Relaxed structures from a DFT study of interstitial H near the interface of Si3N4 on the polar faces of Al0.25Ga0.75N

They can include metastable forms and reference structures, such as a clean host or a free molecule. Learned potentials proposed many of the starting structures, and made any amorphous part.

A periodic cell (Al40Ga110H43N292Si100, charge -1), relaxed in HSE06:
585
Lattice="11.0371 11.4701 0 -11.9201 11.4701 0 -0.3003 -0.2072 23.7841" pbc="T T T"
H 7.34 10.303 0.031
N -1.734 12.743 0.338
N 0.04 6.625 0.52
N 9.769 12.657 0.48
N -3.994 10.346 0.578
N -0.352 18.12 0.561
N -2.296 4.381 0.689
N -4.914 13.447 0.739
N -2.676 15.923 0.745
N 0.763 3.524 0.831
N 2.132 8.902 0.837
N -0.896 9.681 0.765
N -7.214 11.08 0.773
N 4.314 11.072 0.779
N 6.57 13.442 0.815
N -8.069 14.203 0.805
N -5.796 16.494 0.757
N 5.672 16.489 0.771
N -1.341 21.152 0.84
N -6.234 8.036 0.911
N 5.261 8.043 0.912
N 1.212 11.891 0.935
N 3.438 14.181 0.856
N 0.403 15.031 0.881
N -3.594 18.849 0.935
N 1.693 20.369 0.852
N 3.113 5.812 0.957
N -3.142 7.349 1
N 7.486 10.419 1.021
N -10.273 11.89 0.959
N 2.696 17.277 1.006
Al -2.274 10.944 1.139
Ga -3.084 14.009 1.208
Ga -1.371 7.843 1.316
Al 9.266 10.967 1.331
Ga -5.337 11.584 1.264
Al -0.007 13.167 1.305
Ga 8.319 13.96 1.255
Ga -1.753 19.33 1.345
Al 0.412 1.679 1.352
Ga 2.581 4.101 1.439
Ga -0.526 4.873 1.388
Ga -3.613 5.61 1.442
Al 4.783 6.269 1.434
Ga 1.786 7.051 1.356
Ga -4.435 8.628 1.437
Al 0.843 10.194 1.406
Ga 6.108 11.739 1.424
Ga -8.552 12.385 1.43
Ga 2.939 12.363 1.437
Ga -6.269 14.71 1.395
Ga 5.287 14.667 1.416
Ga -0.891 16.368 1.433
Ga 1.386 18.524 1.402
Al 0.413 21.662 1.425
Ga -7.565 9.315 1.496
Ga 3.909 9.324 1.493
Ga 2.211 15.564 1.511
Ga -4.071 17.056 1.462
Al 4.365 17.74 1.466
Ga 7.001 8.633 1.553
N -2.26 10.942 3.109
N 9.24 10.932 3.249
N -5.363 11.674 3.232
N -0.081 13.233 3.235
N -3.133 13.986 3.189
N 0.37 1.755 3.272
N -2.671 2.504 3.265
N -0.503 4.846 3.304
N -1.338 7.854 3.297
N 0.871 10.085 3.312
N -6.234 14.778 3.328
N -0.93 16.318 3.338
N -1.801 19.307 3.307
N 0.432 21.546 3.335
N 2.589 4.053 3.391
N -3.643 5.52 3.389
N -6.627 6.328 3.39
N 4.843 6.321 3.364
N 1.746 7.111 3.358
N -4.531 8.645 3.392
N -7.572 9.324 3.419
N 3.907 9.315 3.419
N 6.095 11.668 3.377
N -8.413 12.434 3.376
N 3.061 12.422 3.385
N 5.237 14.784 3.374
N 2.163 15.521 3.445
N -4.08 17.018 3.38
N 1.311 18.583 3.394
N 6.96 8.609 3.461
Ga -1.367 1.238 3.949
Al 3.051 5.83 3.904
Ga -3.143 7.35 3.892
Ga -0.934 9.658 3.883
Ga -4.011 10.432 3.903
Ga -10.221 11.918 3.913
Ga 1.25 11.92 3.899
Ga -1.82 12.694 3.877
Ga -4.91 13.457 3.893
Ga 6.573 13.476 3.935
Ga -2.702 15.755 3.939
Al 2.627 17.303 3.935
Ga -1.36 21.116 3.94
Ga 0.812 3.523 3.957
Ga -2.266 4.284 3.953
Ga -0.023 6.612 3.984
Al -6.236 8.087 3.992
Al 5.225 8.073 4.012
Al 2.142 8.853 3.984
Ga 7.464 10.432 3.977
Ga -7.105 11.147 3.983
Ga 4.353 11.137 4.034
Ga -8.01 14.226 3.98
Ga 3.487 14.215 4.006
Ga 0.382 14.984 3.969
Al -5.817 16.523 3.968
Al 5.668 16.52 3.987
Ga -0.455 18.083 4.014
Ga -3.574 18.814 3.988
Al 1.712 20.328 4.005
N 3.007 5.84 5.837
N -0.944 9.662 5.847
N -1.821 12.693 5.842
N -1.371 1.22 5.902
N 0.785 3.541 5.914
N -2.215 4.293 5.907
N -0.024 6.555 5.937
N -3.141 7.363 5.868
N -6.274 8.129 5.879
N 5.199 8.121 5.893
N 2.167 8.85 5.888
N -9.305 8.852 5.905
N 7.431 10.448 5.929
N -4.049 10.463 5.87
N -7.089 11.132 5.946
N -10.215 11.927 5.889
N 1.256 11.931 5.876
N -4.925 13.416 5.861
N 6.556 13.42 5.909
N -8.013 14.22 5.918
N 3.465 14.212 5.945
N 0.342 15.008 5.923
N -2.661 15.759 5.889
N -5.806 16.502 5.851
N 5.67 16.506 5.873
N 2.567 17.313 5.862
N -3.576 18.824 5.923
N -1.376 21.116 5.891
N 4.375 11.123 5.986
N -0.464 18.027 5.959
Ga -2.708 2.495 6.517
Ga 2.576 4.05 6.514
Al -0.489 4.799 6.519
Ga -3.594 5.566 6.478
Ga -6.692 6.322 6.514
Ga 4.778 6.312 6.51
Al 1.725 7.09 6.48
Ga -1.37 7.876 6.496
Ga -4.488 8.645 6.471
Ga 6.981 8.638 6.51
Al -7.568 9.366 6.506
Al 3.898 9.358 6.518
Ga 0.828 10.145 6.526
Ga -2.267 10.917 6.514
Al -5.36 11.675 6.512
Al 6.113 11.677 6.536
Ga -8.452 12.428 6.546
Ga -0.057 13.201 6.541
Ga -3.15 13.957 6.491
Ga -6.241 14.719 6.522
Ga 5.239 14.724 6.542
Ga 2.138 15.518 6.526
Al -0.93 16.265 6.523
Ga -4.039 17.019 6.495
Al 1.291 18.563 6.501
Ga -1.8 19.34 6.547
Ga 0.395 1.735 6.555
Ga -10.638 10.144 6.552
Ga 9.218 10.911 6.552
Ga 3.015 12.427 6.562
N -0.485 4.785 8.416
N -3.648 5.553 8.422
N 1.727 7.09 8.371
N -1.375 7.91 8.448
N -4.53 8.629 8.426
N -7.552 9.33 8.401
N 3.924 9.321 8.409
N -5.378 11.683 8.417
N 6.098 11.678 8.44
N -3.162 13.963 8.435
N -0.929 16.255 8.42
N -4.09 17.014 8.431
N 1.285 18.561 8.391
N 0.42 1.696 8.525
N -2.719 2.496 8.46
N 2.615 4.001 8.475
N -6.65 6.315 8.477
N 4.829 6.306 8.469
N 6.948 8.617 8.454
N -10.632 10.184 8.524
N 0.843 10.186 8.502
N -2.269 10.913 8.47
N 9.214 10.906 8.504
N -8.49 12.464 8.512
N 2.982 12.464 8.524
N -0.028 13.165 8.514
N -6.283 14.744 8.479
N 5.194 14.749 8.499
N 2.171 15.474 8.488
N -1.814 19.374 8.487
Ga -2.28 4.309 9.025
Al -5.368 5.032 9.049
Ga -0.043 6.602 9.011
Ga -3.165 7.359 9.001
Al -6.251 8.09 9.019
Al 5.224 8.081 9.027
Ga -2.72 15.769 9.029
Al -5.812 16.494 9.049
Ga -0.48 18.066 9.038
Ga -3.606 18.819 9.027
Ga -1.388 1.23 9.112
Ga 0.845 3.512 9.127
Ga 3.02 5.81 9.084
Ga -9.319 8.853 9.112
Ga 2.151 8.853 9.098
Ga -4.05 10.405 9.075
Ga 7.428 10.399 9.094
Ga -7.162 11.13 9.06
Ga 4.312 11.126 9.064
Ga -1.833 12.698 9.101
Ga -4.935 13.461 9.088
Ga 6.542 13.461 9.096
Al -8.019 14.221 9.096
Al 3.458 14.222 9.104
Ga 0.402 14.979 9.13
Ga 2.583 17.282 9.098
Ga -0.923 9.688 9.171
Al -10.199 11.918 9.16
Al 1.273 11.917 9.155
Ga -1.359 21.155 9.204
N -5.354 4.997 10.946
N -0.03 6.639 10.936
N -3.144 7.379 10.912
N -6.271 8.083 10.909
N 5.208 8.075 10.914
N -5.797 16.46 10.942
N -3.583 18.834 10.936
N -2.29 4.309 10.952
N 2.956 5.838 11.029
N -4.052 10.409 11.041
N -7.212 11.041 11.002
N 4.264 11.039 11.003
N -1.855 12.757 11.045
N -8.021 14.229 10.996
N 3.459 14.228 11.003
N -2.728 15.769 10.953
N 2.518 17.31 11.047
N -0.469 18.102 10.963
N -1.414 1.287 11.055
N 0.814 3.491 11.123
N -9.305 8.797 11.082
N 2.17 8.802 11.065
N 7.427 10.397 11.057
N -10.237 11.913 11.078
N 1.24 11.916 11.075
N -4.884 13.444 11.06
N 6.594 13.44 11.066
N 0.375 14.96 11.128
N -0.929 9.749 11.194
N -1.369 21.211 11.224
Ga -0.517 4.863 11.523
Ga -0.959 16.325 11.54
Al 0.353 1.699 11.641
Al -2.696 2.573 11.579
Ga -3.622 5.621 11.584
Ga -6.697 6.272 11.563
Ga 4.776 6.263 11.554
Ga -1.393 7.897 11.597
Ga -4.501 8.592 11.561
Ga 6.978 8.58 11.578
Al -7.556 9.258 11.602
Al 3.919 9.255 11.594
Ga -5.457 11.633 11.603
Ga 6.02 11.626 11.602
Al -0.09 13.171 11.643
Al -3.135 14.037 11.585
Ga -6.257 14.69 11.633
Ga 5.226 14.692 11.629
Ga -4.064 17.071 11.592
Ga -1.833 19.357 11.632
Al 1.655 7.069 11.665
Ga -8.452 12.429 11.702
Ga 3.027 12.427 11.7
Al 1.214 18.534 11.694
Ga 2.597 4.053 11.779
Ga -2.351 11.02 11.754
Ga 9.125 11.019 11.766
Ga 2.162 15.522 11.785
Ga -10.539 10.112 11.869
Ga 0.933 10.113 11.856
H 0.244 1.487 13.218
H -0.199 12.966 13.221
H -8.253 12.572 13.279
H 3.244 12.575 13.282
N -2.549 2.94 13.386
N -0.698 5.202 13.449
N 4.994 6.095 13.448
N -4.516 8.284 13.447
N -5.819 11.505 13.439
N 5.65 11.48 13.435
N -2.966 14.396 13.392
N -3.412 5.774 13.501
N -6.47 6.109 13.462
N 1.36 7.163 13.531
N -1.515 7.821 13.49
N 6.962 8.25 13.464
N 4.036 8.685 13.538
N -1.137 16.654 13.468
N -3.86 17.199 13.509
N -1.965 19.26 13.525
N -7.437 8.685 13.555
N 0.914 18.621 13.572
N 2.928 4.284 13.652
N -6.36 14.607 13.741
N 5.129 14.599 13.73
N 2.51 15.749 13.662
N -9.919 9.829 13.808
N 1.544 9.839 13.796
N -2.901 11.469 13.822
N 8.568 11.464 13.809
H -0.033 4.538 13.876
Si -2.34 4.564 13.928
H 4.244 9.615 13.934
H 6.101 14.85 13.943
H -0.468 15.992 13.891
Si -3.107 7.422 14.019
Si 5.46 7.605 14.044
H -7.24 9.618 13.951
H -5.393 14.874 13.953
Si -2.772 16.011 13.953
Si -3.558 18.84 14.037
Si -0.243 6.848 14.109
Si -5.998 7.622 14.055
Si -7.395 16.123 14.219
Si 4.112 16.12 14.213
Si -0.693 18.293 14.155
H 0.441 2.631 14.301
Si 2.354 8.354 14.295
H 0.017 14.112 14.327
Si 1.922 19.813 14.319
H -2.162 10.972 14.373
H 9.313 10.976 14.363
Si -4.524 11.194 14.51
Si 6.949 11.173 14.505
Si -6.3 12.827 14.483
Si 5.168 12.812 14.465
Si -3.067 13.19 14.589
Si 8.393 13.185 14.568
N 0.537 3.382 14.992
N 0.119 14.861 15.019
Si 2.15 3.91 15.121
Si -10.61 10.588 15.105
Si 0.875 10.592 15.109
Si 1.737 15.382 15.132
N 6.818 12.844 15.161
N -4.648 12.863 15.173
N -10.408 12.253 15.4
N 1.078 12.261 15.397
N -0.826 10.642 15.539
N -1.282 22.11 15.506
N -2.286 4.308 15.592
N -2.712 15.754 15.62
N -3.043 7.882 15.726
N -8.573 14.211 15.685
N 2.927 14.212 15.709
N -1.383 1.828 15.766
N 5.641 7.644 15.754
N -5.793 7.68 15.766
N -4.895 10.198 15.82
N 6.579 10.152 15.801
N -7.262 11.946 15.778
N 4.213 11.943 15.773
N -1.804 13.302 15.794
N -3.517 19.228 15.756
N -0.429 6.804 15.859
N -7.261 16.321 15.947
N 4.27 16.3 15.941
N -0.894 18.206 15.908
Si -0.87 3.45 16.017
N -8.678 8.047 16.002
N 2.771 8.065 15.969
Si -0.115 0.782 16.146
Si -8.906 12.655 16.148
Si 2.577 12.652 16.149
Si -1.281 14.926 16.057
H -2.435 5.101 16.2
N 1.899 5.268 16.238
Si -0.537 12.257 16.167
Si 6.995 8.548 16.319
Si -4.458 8.618 16.349
H -2.945 16.506 16.253
N 1.513 16.738 16.257
Si 4.317 7.935 16.729
N -10.261 9.962 16.724
N 1.247 9.986 16.732
Si -1.707 7.595 16.758
Si -7.117 7.945 16.751
Si -6.212 10.876 16.812
Si 5.253 10.853 16.784
Si -7.426 14.827 16.835
Si 4.102 14.811 16.837
Si -2.216 18.923 16.836
H -5.53 13.543 16.948
H 5.978 13.513 16.933
Si 0.446 5.768 17
Si 0.057 17.226 17.027
Si 3.388 5.411 17.057
Si 3.012 16.868 17.051
Si -0.878 21.605 17.118
Si -0.39 10.166 17.155
Si -8.995 9.169 17.429
Si 2.477 9.156 17.449
N -7.266 9.591 17.369
N 4.202 9.58 17.366
N -0.432 4.22 17.455
N -0.804 15.686 17.491
H -4.704 5.991 17.605
N -6.291 13.818 17.572
N 5.25 13.823 17.581
N -0.179 0.261 17.847
N -1.244 8.925 17.823
N -9.342 12.83 17.794
N 2.135 12.838 17.793
N -1.707 20.333 17.778
N -2.131 6.433 17.931
N 3.925 6.758 17.937
N -0.567 11.733 17.88
N 3.626 18.175 17.941
N 3.437 4.008 18.026
N 7.039 8.726 18.03
N 6.379 11.568 18.039
H -5.105 17.15 17.952
N -4.43 8.794 18.077
N -5.111 11.574 18.111
N 3.073 15.482 18.056
N -2.605 17.775 18.079
H -9.929 12.106 18.177
H 1.557 12.114 18.192
H -2.872 13.603 18.206
N 0.502 6.806 18.415
N 0.139 18.252 18.441
H 8.307 13.6 18.532
Si -3.606 5.942 18.581
Si 7.335 10.326 18.741
Si -9.236 14.204 18.814
Si 2.268 14.208 18.802
Si -1.428 3.885 18.89
Si -4.168 10.362 18.91
N -2.116 13.661 18.883
N -1.816 2.198 18.968
Si -6.102 12.746 19.015
Si 5.445 12.742 19.018
Si -1.724 15.351 18.976
Si -4.031 17.199 18.957
N -3.141 4.399 19.157
Si -0.987 6.529 19.226
N -9.374 8.875 19.157
N 2.039 8.881 19.192
Si -1.503 12.148 19.303
Si 9.913 12.132 19.272
Si -1.356 17.974 19.273
N -2.521 10.713 19.445
N 8.948 10.664 19.351
Si -1.431 9.318 19.529
N -3.381 15.716 19.545
Si -1.844 20.762 19.473
Si -4.997 8.117 19.63
Si 6.479 8.073 19.608
Si 4.127 6.345 19.677
Si 3.839 17.746 19.661
N 1.308 3.051 19.831
Si 1.482 7.315 19.775
N -6.973 11.363 19.847
N 4.54 11.383 19.82
Si 1.164 18.779 19.771
N -0.578 4.991 19.91
N 3.432 13.733 19.95
N 0.945 14.554 19.866
N -4.041 6.766 20.047
N -8.026 13.802 19.952
N 4.98 16.353 20.016
N -0.865 16.471 19.983
N -6.764 16.575 20.045
N 2.409 5.916 20.089
N -6.615 7.896 20.142
N 4.833 7.977 20.104
N 2.14 17.375 20.099
N -1.689 7.788 20.206
N 6.641 9.721 20.192
N 5.979 13.935 20.233
N -5.569 13.954 20.171
N -4.438 18.317 20.231
N -2.021 19.258 20.195
Si -4.367 4.041 20.285
N -9.777 11.832 20.345
Si 1.1 4.691 20.445
N -4.827 9.673 20.364
Si -9.787 10.098 20.389
N 1.702 11.815 20.384
N -0.487 21.394 20.372
N -0.07 9.919 20.481
Si 1.69 10.088 20.451
Si -6.936 15.008 20.505
Si 0.796 16.193 20.5
Si -8.141 12.25 20.649
Si 4.478 14.82 20.62
Si -6.728 9.695 20.687
Si 4.778 9.727 20.653
Si 3.346 12.186 20.668
Si -4.159 14.657 20.736
Si 1.127 1.622 20.904
Si 0.751 13.135 20.933
H -0.851 22.19 20.909
N -0.488 0.934 20.998
H -0.422 10.717 21.02
N -0.867 12.525 21.01
Si -2.869 7.16 21.291
H -4.023 12.428 21.332
H -0.281 19.753 21.32
N 0.613 7.397 21.407
H 0.062 8.252 21.4
Si -3.216 18.895 21.362
N 0.282 18.907 21.39
N -8.454 9.857 21.524
N 3.122 9.905 21.535
N -3.479 13.249 21.532
Si 7.259 10.106 21.776
N -4.118 4.304 22.027
N 7.927 11.761 22.018
H -3.482 10.911 22.125
N 0.763 4.834 22.167
N -1.93 5.944 22.189
N 8.233 8.797 22.222
N -7.279 15.079 22.25
N -4.449 15.687 22.16
N 0.524 16.437 22.224
N -3.581 8.288 22.349
N -6.152 10.003 22.337
N 5.527 10.142 22.263
H 7.122 12.332 22.29
N -7.861 12.397 22.338
N 3.654 12.414 22.342
Si -1.985 13.117 22.294
N 4.097 15.11 22.273
N -2.311 17.597 22.271
Si -1.66 1.242 22.378
N 1.695 2.318 22.387
N -1.356 3.01 22.39
H -5.996 6.128 22.389
H 5.655 6.164 22.413
Si -4.434 9.809 22.366
N 1.304 13.834 22.422
Si -0.186 6.227 22.49
N -1.572 14.782 22.46
Si -0.527 17.781 22.503
Si -2.517 4.354 22.705
Si -6.057 16.216 22.75
Si -7.59 10.775 22.805
Si 4.055 10.823 22.811
Si -2.854 16.006 22.777
Si 5.348 16.218 22.802
Si 0.385 3.353 22.888
Si -8.445 13.914 22.853
Si 3.036 13.888 22.92
Si 0.109 14.977 22.949
H -3.511 7.819 23.287
H -1.128 9.43 23.531
H -5.255 13.282 23.502
H 1.906 8.688 23.601
H 1.456 20.139 23.615
H -1.711 20.926 23.602
H -6.545 7.871 23.676
H 5 7.897 23.677
H -3.951 18.815 23.712
